- Al2CuLiSe4 (I-4, No. 82): HSE06 formation enthalpy -1.02 eV atom⁻¹
- KBBF (R32, No. 155): PBEsol formation enthalpy -2.86 eV atom⁻¹
- BBiPmRh6 (F-43m, No. 216): r2SCAN formation enthalpy -0.41 eV atom⁻¹
- ClIN2Ti2 (P2_1/m, No. 11): rev-vdW-DF2 calculated density 4.12 g/cm3
- AlWO4 (C2/m): r²SCANh theoretical band-gap energy 1.58 eV
- I6PtRa (P4_2/m, No. 84): HSE06 theoretical band-gap energy 1.17 eV
- zirconium dichloride (Pnma, No. 62): HSE06 theoretical band-gap energy 1.02 eV
- KPRu (P4/nmm, No. 129): r2SCAN atomic volume 28.1 Å³/atom
- NaAcS2 (I41/amd): HSE06 formation enthalpy -2.02 eV atom⁻¹
- H6Sr2Zn (Fm-3m, No. 225): r2SCAN atomic volume 11.8 Å³/atom
- lanthanum diiodide (R-3m, No. 166): r²SCAN+rVV10 net spin moment 0.00 μ_B/atom
- beta-vanadium pentoxide: r²SCAN+U calculated density 3.71 g/cm3, signed distance to the hull of all other phases (positive above) 23 meV atom⁻¹ [experimental value: V2O5 (rhombic, Pmmn): density 3.357 g/cm³ (291 K)]
- AgLiTe (F-43m, No. 216): HSE06 theoretical band-gap energy 1.62 eV
- C2Gd4OSe (R-3m, No. 166): r2SCAN theoretical band-gap energy 0.00 eV
- BIrZr (Pnma, No. 62): PBE net spin moment 0.00 μ_B/atom
- HfI6Zr (P-62m, No. 189): HSE06 theoretical band-gap energy 0.52 eV
- AgGd2O4 (Cmce, No. 64): r2SCAN formation enthalpy -2.72 eV atom⁻¹
- Au2Ba2BiK (P-3m1, No. 164): r²SCAN+rVV10 formation enthalpy -0.77 eV atom⁻¹
- antimony monoiodide (C2/m, No. 12): HSE06 theoretical min. direct gap 1.34 eV
- cesium auride (C2/c, No. 15): r2SCAN calculated density 6.88 g/cm3, signed distance to the hull of all other phases (positive above) 26 meV atom⁻¹, cohesive energy 2.39 eV atom⁻¹ [experimental value: CsAu (CsCl type, Pm-3m): density 7.065 g/cm³]
- TlLaTe2 (R-3m): r²SCAN+rVV10 theoretical band-gap energy 1.20 eV
- BCo4Mn4P3 (Pm, No. 6): r2SCAN atomic volume 10.9 Å³/atom
- BF2Hf2 (P-3m1, No. 164): r²SCAN+rVV10 atomic volume 13.0 Å³/atom
- thallium tetrafluoroaluminate (P4/mbm, No. 127): r2SCAN formation enthalpy -3.26 eV atom⁻¹